{"compound": "Al₂HfZn", "space_group": "P4/mmm, no. 123", "system": "In on the Zn site, 1 in 8", "method": "r2SCAN meta-GGA", "length of lattice vector a [angstrom]": 4.067, "c-axis lattice parameter [angstrom]": 4.013, "⟨d_NN⟩ (dopant site, 12-fold coordination) [angstrom]": 2.921, "volume change per atom [%]": 1.558}